compound	symmetry	system	functional	workfunction [eV]
(02-21) Be3 Co1 Ti4 surface	R-3m	-	r2SCAN	3.73
(3 1 0) B4 La1 Os4 surface	P42/n	-	r2SCAN	4.40
La6IrGa2	P-62m	(10-10) surface	PBEsol	2.58
Ta3Re2	I4/mmm	(105) surface	r2SCAN	4.81